atomic Cl adsorbed on Al-terminated θ-CuAl2(001) precovered with 13.7 O per nm², simulation cell of 1.46 nm² in the surface plane / optB88-vdW//rev-vdW-DF2 (remark: the same calculation in rev-vdW-DF2 missed its lab check on clean surfaces; the surface itself rearranges; the layer rearranges into a lower form than its reference; the layer has a lower arrangement that the search missed; may include a further rebuilding of the surface) / E_ads (negative if bound) -4.63 eV / shift in adsorption energy vs. the clean surface (positive if weaker) -0.69 eV